Computed values

1. Ca2AgSi3 [Fmmm], Sn substituting for Si (site 2 of 2), 1 in 12: PET-OMat-S (machine-learned potential) energy of substitution 0.50 eV